First-principles data

PET-OMAD-S (machine-learned potential) predicts that ZrCuSn (P63mc) has an E_f of -0.46 eV per atom.

OFR2 gives VMn3Ga2C2 (P3m1) (remark: doubtful: it includes the strain energy of another functional's geometry) an E_f of -0.31 eV per atom.